First-principles data

Crystal	Symmetry	Theory	Lowest photon energy with direct absorption coefficient α<sub>dir</sub> ≥ 1 μm⁻¹ [eV]	Calculated absorption threshold measured from the band-gap energy [eV]	Lowest photon energy with direct absorption coefficient α<sub>dir</sub> ≥ 10 μm⁻¹ [eV]	Linear absorption coefficient (direct transitions, 589 nm) [per μm]	Photovoltaic efficiency limit of a 0.5 μm film from direct optical transitions [%]
RbK2TlBr6	R3	r2SCAN+rVV10 shifted to the HSE06 gap	2.99	0.07	3.15	0.00	4.4
caesium hexafluorobismuthate	R-3	r2SCAN shifted to the HSE06 gap	5.68	0.28	5.86	0.00	0.0
KHC<sub>4</sub>O<sub>4</sub>Cl<sub>2</sub>	P1	r2SCAN shifted to the HSE06 gap	4.43	0.01	4.58	0.00	0.0
Rb3Cd2SbO6	C2/m	r2SCAN shifted to the HSE06 gap	3.97	0.74	4.66	0.00	0.4
Pd(NO3)2	P21/c	r2SCAN+rVV10 shifted to the HSE06 gap	3.71	0.17	3.81	0.00	0.7
GeO<sub>3</sub>Sn	R-3	r2SCAN shifted to the HSE06 gap	3.53	0.73	4.39	0.00	1.1
CaMn<sub>2</sub>O<sub>4</sub> (calcium manganese oxide)	P-1	r2SCAN+U shifted to the HSE06 gap	3.64	0.12	4.49	0.00	0.7
Mg2GaTaN4	Pmn21	r2SCAN shifted to the HSE06 gap	4.76	0.42	5.32	0.00	0.0
Rb<sub>2</sub>Pb<sub>2</sub>Ti<sub>2</sub>O<sub>7</sub> (rubidium lead titanium oxide)	P-3m1	r2SCAN shifted to the HSE06 gap	4.58	0.35	4.69	0.00	0.0
CuZnCl<sub>3</sub> (copper zinc chloride)	C2/m	r2SCAN+rVV10 shifted to the HSE06 gap	3.62	0.32	5.43	0.00	0.9
germanium(IV) oxide	C2	r2SCAN shifted to the HSE06 gap	6.09	0.47	6.45	0.00	0.0
C4H12N2O8P2Zn2	P-1	r2SCAN+rVV10 shifted to the HSE06 gap	6.83	0.66	7.38	0.00	0.0